DFT results

HSE06 run on Sr2CuFeO3Se (P4/nmm) finished: net moment = 0.6 μB per atom
optB88-vdW run on Li2Al2GeO6 (C2/m) finished: theoretical smallest direct gap = 5.042 eV